Q: What does r2SCAN+rVV10 give for the etch step (*O)2SiF2 + H2S(g) → (*O)SiF2(SH) + *OH (H2S breaking the Si-O back bond) on low-quartz SiO2 (0001) surface covered with geminal silanols at 9.7 OH groups per nm² (1.44 nm² surface cell) (remark: charges from the smooth valence density)?
A: The summed Bader partial charge of the atoms supplied by the gas (transition state) is 0.04 e and the q_Bader summed over the atoms from the gas (adsorbed product state) is 0.06 e.